ωB97M-V//r2SCAN+rVV10 predicts that α-cristobalite SiO$_{2}$(101) (4.9 single silanols per nm²) with adsorbed BCl$_{2}$ (not dissociated, surface concentration 0.61E14 cm-2) (remark: the same calculation in r2SCAN+rVV10 missed its lab check; at best metastable, as a reacted form is lower in r2SCAN+rVV10) has an adsorption energy (negative if bound) of -0.77 eV.